BEEF-vdW run on SrAg5In in #119, (100) facet, 7.2 Å film finished: density of electronic states g(E) within roughly 0.2 eV on either side of the Fermi level = 0.367 states/eV per atom
r2SCAN+D3(BJ)-ATM run on OsO2Cl2 in I4/mmm, sheet, 3 layers (remark: doubtful) finished: density of electronic states g(E) within roughly 0.2 eV on either side of the Fermi level = 0.580 states/eV per atom, spin polarization near the Fermi level = -44.32 %, largest single-site spin moment (m_max) = 0.425 μB
rev-vdW-DF2 run on CaPtGe in #189, (10-10) facet, 6.1 Å film finished: density of electronic states g(E) within roughly 0.2 eV on either side of the Fermi level = 0.461 states/eV per atom
PBEsol run on TiNiAl2 in #123 finished: density of electronic states g(E) within roughly 0.2 eV on either side of the Fermi level = 0.507 states/eV per atom, average Fermi velocity = 3.799 10⁵ m/s
PBEsol run on NbRh4Al5 in #123, (110) facet, 4.2 Å film (remark: doubtful: the k-mesh, or the interpolation on it, may be too coarse) finished: density of electronic states g(E) within roughly 0.2 eV on either side of the Fermi level = 0.528 states/eV per atom
HSE06 run on Ba4PtP, thin (001)-oriented layer, about 10 Å thick (on the ordered crystal's own axes), with Pd for the outermost Pt finished: density of electronic states g(E) within roughly 0.2 eV on either side of the Fermi level = 0.699 states/eV per atom
r2SCAN run on V4Mo3 in #166, (0001) facet, 12.4 Å film finished: density of electronic states g(E) within roughly 0.2 eV on either side of the Fermi level = 0.928 states/eV per atom
PBEsol run on IrCoGe4 in #123 finished: density of electronic states g(E) within roughly 0.2 eV on either side of the Fermi level = 0.406 states/eV per atom, G_Hill = 36.16 GPa, polycrystalline Young's modulus (Hill) = 100.2 GPa, elastic stiffness coefficient c11 = 192.0 GPa, elastic stiffness coefficient c12 = 106.0 GPa, elastic stiffness coefficient c13 = 132.8 GPa
r2SCAN+D3(BJ)-ATM run on Nb4AlGeC2 in #187 finished: density of electronic states g(E) within roughly 0.2 eV on either side of the Fermi level = 0.347 states/eV per atom
HSE06 run on Ti2Cu3Si in #194, (10-10) facet, 8.4 Å film finished: density of electronic states g(E) within roughly 0.2 eV on either side of the Fermi level = 0.327 states/eV per atom, spin polarization near the Fermi level = 27.32 %, largest single-site spin moment (m_max) = 1.329 μB
HSE12 run on Hf4ZrC2N3 in #12, (100) facet, 14.0 Å film finished: density of electronic states g(E) within roughly 0.2 eV on either side of the Fermi level = 0.152 states/eV per atom
LDA run on YSc2S3 in #164, (11-20) facet, 3.7 Å film finished: density of electronic states g(E) within roughly 0.2 eV on either side of the Fermi level = 1.124 states/eV per atom